DFT results

OH-terminated amorphous SiO2 (4.1 OH nm⁻²), band of the O-H stretch of hydrogen-bonded OH bonded to Si (one mode per cell) at the reacting site before the step O-H* + O-Ru(C5H5)* → (O)2Ru* + CpH (earlier: RuCp2 binds at O-H and loses Cp as CpH), lateral cell size 1.5 nm² / rev-vdW-DF2 (remark: not checked against measurements; one small patch, and a learned potential made the glass) / infrared intensity (per cell, field normal to the surface) 10 km/mol
OH-terminated amorphous InGaZnO4 (6.9 OH nm⁻²), band of the bend of OH bonded to two Zn (the lower in wavenumber of 2 such; one mode per cell) at the reacting site before the step O-H* + O-ZnEt* → (O)2Zn* + C2H6 (earlier: ZnEt2 binds at O-H and loses Et as C2H6), lateral cell size 1.2 nm² / r²SCAN+rVV10 (remark: not checked against measurements; one small patch, and a learned potential made the glass; less sure, as it couples to atoms that were held) / infrared intensity (per cell, field normal to the surface) 0.0 km/mol
bare GaAs(110), band of the antisymmetric C-H stretch of CH3 bonded to N (the lower in wavenumber of 2 such; 2 modes per cell) at the reacting site after the step SiMe3(NMe2) → SiMe3* + NMe2*, lateral cell size 1.4 nm² / r²SCAN+rVV10 (remark: not checked against measurements; the product may have lower forms) / infrared intensity (per cell, field normal to the surface) 62 km/mol
AlN(10-10), with one NH2 on each top Al and one H on each top N, band of the C-C stretch of CH3 bonded to C (mixed with the rock of CH3 bonded to C; the higher in wavenumber of 2 such; 2 modes per cell) at the reacting site after the step N-H* + Hf(NEtMe)4 → N-Hf(NEtMe)3* + HNEtMe, 0.9 nm² cell / r²SCAN+rVV10 (remark: not checked against measurements; noisy force constants; the product may have lower forms) / infrared intensity (per cell, field normal to the surface) 1.5 km/mol